DFT results

Compound	Symmetry	System	Functional	Remark	⁹¹Zr hyperfine interaction tensor eigenvalue closest to zero [MHz]	Intermediate-magnitude principal value of the ⁹¹Zr hyperfine tensor [MHz]	⁹¹Zr hyperfine interaction tensor eigenvalue of greatest magnitude [MHz]
HfZrO4	Pc	Ta on Hf's site, polar orthorhombic phase, Hf and Zr in alternate (001) planes, charge -1, spin 1, about C1 symmetry, nucleus: Zr with 7 O at 2.05 to 2.33 Å, 3.36 Å from the atom with the most spin	HSE06	hardly checked against measurements for such a metal; the isotropic part is numerically unsure by about 3 MHz; the isotropic part lacks core polarization	2.24	3.20	3.89